* CuRh2Mo (Pmmn): r2SCAN meta-GGA average net Bader charge per Mo atom 0.97 e, average net Bader charge per Rh atom -0.49 e, average net Bader charge per Cu atom 0.00 e
* Ca2MnCrO6 (P-1): r2SCAN+U elastic stiffness constant C11 320 GPa, elastic stiffness constant C12 133 GPa, elastic stiffness constant C13 138 GPa, elastic stiffness constant C22 313 GPa, elastic stiffness constant C23 125 GPa, elastic stiffness constant C33 328 GPa